[r2SCAN+SOC] BaPdCdGa (R3m): atomic volume = 26.5 Å^3/atom
[HSE03] TiSi₂C₃ (Pmm2, orthorhombic): computed Eg^dir = 2.091 eV